Task: estimate the optB86b-vdW result for Os2Sc (P6_3/mmc).
Answer: spin moment per Os atom 0.00 μ_B

Task: estimate the B3LYP result for pyrochlore Os2KO6.
Answer: spin moment per Os atom 0.89 μ_B